Computed values

Crystal  Case  Method  Remark  Result
amorphous In-Zn-O with In:Zn = 1:1  hydroxyl's O at interstitial H (charge -1; with two electrons trapped on metals)  HSE06 ΔSCF on r²SCAN geometries  a learned potential made the glass; without the cell's charged background, about 0.2 eV higher per unit of positive charge; most sites may ionize in a larger cell; some sites aren't minima in HSE06; most sites include a lasting rearrangement of the glass; most sites are probably less stable than at charge +1  core-level O 1s binding-energy shift (relative to its element's mean in the defect-free film, mean over the 3 sites where it's bonded to 1 In and 2 Zn) 0.98 eV; core-level O 1s binding-energy shift (relative to its element's mean in the defect-free film, mean over the 4 sites where it's bonded to 3 Zn) 1.27 eV
amorphous HfO2 with 6.7 F per nm²  O atom (bonded to H and C, and to Hf of the surface; donating an H bond to O) of intact adsorbed acetylacetone (enol), coverage 0.84 per nm²  PBEsol ΔSCF on r²SCAN+rVV10 geometries  not checked against measurements; one small patch, and a learned potential made the glass; the surface is metastable, as it has a lower form  core-level O 1s binding-energy shift (relative to O bonded to H and C in gaseous Hacac) 1.10 eV